First-principles data

With HSE06 with r²SCAN's spin-orbit shift, we obtain for HgI2 on InSe a computed band gap of InSe of 2.39 eV and a computed band gap of HgI2 of 2.56 eV.
Calculations on As2Te3(100) (C2/m) on a RbErS2(10-11) (R-3m) substrate, lattice match 2 with r²SCAN+rVV10 yield an ideal work of separation of 0.276 J m⁻², a shortest nearest-neighbour distance across the interface of 3.12 Å and an interfacial dipole of 1.09 eV.
Calculations on Pm-3m Cu3Au(111) on R-3m Ti5Al2C3(0001) with r²SCAN+rVV10 yield an ideal work of separation of 4.07 J m⁻², a shortest nearest-neighbour distance across the interface of 2.55 Å and a ΔΦ (Cu3Au relative to Ti5Al2C3) of 0.156 eV.
Calculations on Ag(111) (Fm-3m) deposited on MgCl2(0001) (P-3m1) with r²SCAN+rVV10 with HSE06 band edges (remark: this method failed a lab check: a barrier's change between two metals on one substrate) yield an electron injection barrier of 1.88 eV and a hole injection barrier of 5.12 eV.